| Crystal | Symmetry | Case | Theory | Remark | Result |
|---|---|---|---|---|---|
| the gas-phase dissociative electron attachment e⁻ + Ga(SiMe3)Cl2 → GaCl2 + SiMe3⁻ | - | - | ωB97M-V//ωB97X-D3(BJ) | not checked against measurements | minimum energy thermochemically required for the reaction at 0 K 2.27 eV |
| stepped Ru(101̄5) with one Ru atom at a depth of 3.9 Å replaced by Si | - | - | r²SCAN+rVV10 on rescaled rev-vdW-DF2 geometries | the same calculation in rev-vdW-DF2 missed its lab check on pure metals | substitutional formation energy E_form (Si supplied by solid silicon, Ru removed to solid ruthenium) -0.48 eV |
| am-SiO₂ with a surface OH concentration of 4.1 per nm² | - | surface O atom (bonded to H and Si, and to Ti of the adsorbate; 0.4 Å below the adsorbate-free surface's top heavy atom) beside intact adsorbed TiF4, coverage 0.69 × 10¹⁴ cm⁻² | r²SCAN on r²SCAN+rVV10 geometries | one small patch, and a learned potential made the glass; the surface is metastable, as it has a lower form | Bader effective charge of oxygen in the ground state -1.46 e; QTAIM charge of O in the presence of the core hole, including the hole's charge -0.87 e |
| F at the Σ5 (210)[001] symmetric tilt grain boundary in fcc Cu | - | 1.17 solute atoms/nm² | DFT (PBEsol) | the same calculation in r2SCAN missed its lab check | segregation energy at the most stable site, relative to the most stable site in bulk Cu (negative = bound) -1.06 eV |
| Ti5Si3 | P63/mcm | Si vacancy | r2SCAN meta-GGA | this method missed its lab check on diffusion in compounds; uses lower magnetic states in which it wasn't relaxed | E_f,eff (300 °C, stoichiometric composition) 2.14 eV |
| protolytic cleavage of a ligand from IrF₆ by (CH₃)₃CNH₂ yielding Ir((CH₃)₃CNH)F₅ and HF in the gas phase | - | - | r²SCAN-D4//ωB97X-D3(BJ) | the same calculation in ωB97M-V missed its lab check on activation energies; strong spin-orbit coupling is left out | activation enthalpy ΔH‡ at 298 K (quartet pathway, relative to isolated reactants) 81.8 kJ mol⁻¹ |
| NbRh | #51 | r2SCAN-relaxed structure, b < c < a | PBEsol + Boltzmann transport with a constant mean free path | the same calculation in r2SCAN missed its lab check | effective carrier density derived from the magnitude of the averaged Hall coefficient at 295 K 6.04 ×10²² cm⁻³; 295 K Hall mobility per nm of MFP 1.29 cm2/V·s |
| germanium | #227 | tensile axis ∥ [210], all other σ_ij = 0 | r2SCAN meta-GGA | not checked against measurements | engineering strain corresponding to the ideal tensile strength 20 % |
| InGaZnO₄ in the amorphous state | - | Ga atom (bonded to 4 O at 1.83 to 1.89 Å), quenched structure 6, no defects | HSE06 on r²SCAN geometries | such values missed their lab check; a learned potential made the glass | quadrupole interaction constant C_Q of the ⁷¹Ga nucleus 16.3 MHz |
| gaseous FeF(CO) | - | name: carbonylfluoroiron | ωB97X-D3(BJ) | - | d(Fe–F) 1.810 Å; d(Fe–C) 1.821 Å; C-Fe-F bond angle 179 ° |
| Li + Br system (two neutral atoms in free space) | - | lowest electronic state found, classical scattering, repulsive part of the potential, vs. center-of-mass energy | scalar-relativistic Hartree-Fock | not checked against measurements | MTCS at 100 eV 1.91 Å²; MTCS at 300 eV 0.946 Å²; MTCS at 1000 eV 0.378 Å²; MTCS at 3000 eV 0.138 Å² |
| iridium | #225 | Ir-site Mn at the energy barrier top for 1/6[112̄] shear on (111) | r2SCAN meta-GGA | - | Q_Bader(Mn), site nearest the fault plane 1.00 e; nearest-neighbour distance of Mn at the site closest to the fault plane 2.665 Å; manganese Bader net charge away from the fault (bulk-like site) 1.01 e; d_NN(Mn) far from the fault 2.706 Å; relaxation volume far from the fault -0.9 Å3 |